Calculated properties

CrF₃(s) (space group R-3c), etch reaction CrF3(s) + 3 Hacac(g) → Cr(acac)3(g) + 3 HF(g) by r²SCAN+rVV10 → overall reaction energy per atom removed 1.27 eV
β-ZrF4(100) with one added ZrF4 unit, reaction Zr* + 4 F* + 4 CH3OH(g) → Zr(OCH3)4(g) + 4 HF(g) at the added Zr atom (originally bonded to 6 F), 1.54 nm² cell by rev-vdW-DF2//r²SCAN+rVV10 (remark: r2SCAN+rVV10 missed its lab check on which materials etch) → overall reaction energy per atom removed 3.15 eV
GaF₃(011̄2) (5-fold-coordinated site), reaction Ga* + 3 F* + 2 C2H6(g) → Ga vacancy + GaF(C2H5)2(g) + 2 HF(g) at a top Ga atom (originally bonded to 5 F), 2.01 nm² cell by RPBE//r²SCAN+rVV10 (remark: r2SCAN+rVV10 missed its lab check on which materials etch) → overall reaction energy per atom removed 3.98 eV
amorphous ZrF₄, reaction Zr* + 4 F* + 4 Si(CH3)3(OCH3)(g) → Zr vacancy + Zr(OCH3)4(g) + 4 SiF(CH3)3(g) at a top Zr atom (originally bonded to 6 F), 1.39 nm² cell by HSE06-D3(BJ)//r²SCAN+rVV10 (remark: r2SCAN+rVV10 missed its lab check on which materials etch; one site of one small amorphous model) → overall reaction energy per atom removed 2.44 eV
bulk SnF4 (space group I4/mmm), etch reaction SnF4(s) + 3 Hdmae(g) → SnF(dmae)3(g) + 3 HF(g) (dmae = 2-dimethylaminoethoxide) by ωB97M-V//r²SCAN+rVV10 (remark: only r2SCAN+rVV10 has a lab check's verdict) → overall reaction energy per atom removed 1.14 eV
ScF₃(s) (space group Pm-3m), etch reaction ScF3(s) + H2O(g) → ScF2(OH)(g) + HF(g) by r²SCAN+rVV10 → overall reaction energy per atom removed 4.36 eV
fluorinated bixbyite In2O3(111), with 3.4 F per nm², reaction In* + 3 F* + 3 CH3COOH(g) → In vacancy + In(CH3COO)3(g) + 3 HF(g) at a top In atom (originally bonded to 3 O and 3 F), 1.78 nm² cell by r²SCAN+rVV10 (remark: this method missed its lab check on which materials etch) → overall reaction energy per atom removed 5.06 eV
SrF₂(s) (space group Fm-3m), etch reaction SrF2(s) + 2 CH3OH(g) → Sr(OCH3)2(g) + 2 HF(g) by HSE06-D3(BJ)//r²SCAN+rVV10 (remark: only r2SCAN+rVV10 has a lab check's verdict) → overall reaction energy per atom removed 5.94 eV
bare bixbyite-type Y₂O₃(111), reaction Y* + 3 HCl(g) + N2H4(g) → Y vacancy holding 3 H + YCl3(N2H4)(g) at a top Y atom (originally bonded to 5 O), 1.94 nm² cell by rev-vdW-DF2//r²SCAN+rVV10 (remark: not checked against measurements) → overall reaction energy per atom removed -1.56 eV
surface-fluorinated monoclinic HfO₂(1̄11) (F coverage: 18.3 atoms/nm²), reaction Hf* + 4 F* + 2 HCl(g) → Hf vacancy + HfF2Cl2(g) + 2 HF(g) at a top Hf atom (originally bonded to 6 F; already out on the surface, 6.3 Å from its lattice site), in a rebuilt form of the surface, 1.31 nm² cell by HSE06-D3(BJ)//r²SCAN+rVV10 (remark: r2SCAN+rVV10 missed its lab check on which materials etch; the surface has many rebuilt forms, and lower ones may exist; the surface is metastable, as it has a lower form) → overall reaction energy per atom removed 2.71 eV
amorphous HfOF₂, reaction Hf* + 4 F* + 4 HBr(g) → Hf vacancy + HfBr4(g) + 4 HF(g) at a top Hf atom (originally bonded to 6 F), 1.39 nm² cell by rev-vdW-DF2//r²SCAN+rVV10 (remark: r2SCAN+rVV10 missed its lab check on which materials etch; one site of one small amorphous model) → overall reaction energy per atom removed 3.13 eV
(101̄4) CoCl₂ with one additional CoCl₂ unit, reaction Co* + 2 Cl* + NH3(g) → CoCl2(NH3)(g) at the added Co atom (originally bonded to 4 Cl), 1.49 nm² cell by rev-vdW-DF2//r²SCAN+rVV10 (remark: not checked against measurements) → overall reaction energy per atom removed 0.13 eV